Simulation summary

compound & symmetry & method & formation energy [eV per atom] & experiment \\
\hline
Ni₂Sb₂Se₅ & C2/m & r2SCAN+rVV10 & -0.3 & - \\
MgBeTe₂ & P3m1 & r2SCAN+rVV10 & -0.7 & - \\
Ti₂ReO₆ & P2₁/c & r2SCAN+U & -2.7 & - \\
CuHfO₃ & P1̄ & r²SCAN & -2.5 & - \\
MgBe₄O₅ & R3m & r²SCAN & -2.8 & - \\
FeCuAsI & C2/m & r2SCAN+rVV10 & -0.1 & - \\
Sc₂TiN₂ & P2₁/m & r²SCAN & -1.7 & - \\
K₆BeSi₈ & Pa3̄ & r²SCAN & -0.1 & - \\
CrHfNSe₂ & P2₁/m & r2SCAN+rVV10 & -1.4 & - \\
β-TeO₃ & - & SCAN & -0.9 & formation enthalpy = -348 kJ/mol (298 K) \\
double perovskite La₂FeCrO₆ & P2₁/c & r2SCAN+U & -3.0 & - \\
LaCu2Au4 & Pnma & r²SCAN & -0.5 & - \\
AlMo₃O₆ & C2/m & r²SCAN & -2.1 & - \\
Ga₂SiS₅ & P2₁/c & r2SCAN+rVV10 & -0.8 & - \\
Co₄Si₃ & Cmcm & r²SCAN & -0.2 & - \\
Zn₂Al₂O₅ & I2₁2₁2₁ & r²SCAN & -2.5 & - \\
BiCrBPTe₆ & R3̄ & r2SCAN+rVV10 & -0.2 & - \\
SrHI & P4/nmm & r²SCAN & -1.4 & - \\
Lu₃Co₄Tl₃ & Cmmm & r²SCAN & -0.2 & - \\
Hf₂S₅ & P1̄ & r2SCAN+rVV10 & -1.5 & - \\
SrSb2B2O7 & R32 & r²SCAN & -2.3 & - \\
Pd₂CoIn & I4/mmm & PBEsol & -0.2 & - \\
Mg2Sc2O5 & C2/m & r²SCAN & -3.4 & - \\
Sc₃TiPd₄Sb₄ & P4̄3m & r2SCAN+rVV10 & -1.0 & - \\